We ran PBEsol+DMFT on the O3SiV(001) surface (C2/c) (5.0 Å film) (remark: not the ground state) and found that its largest lasting moment of a d shell in the paramagnet is 2.914 μB and its largest instantaneous moment of a d shell is 3.004 μB.
When the point defect Hf_Ti in N4Ta2TiZr (Pmm2) (1 in 4) is calculated with PBEsol+DMFT, the largest lasting moment of a d shell in the paramagnet is 0.126 μB and the largest instantaneous moment of a d shell is 1.444 μB.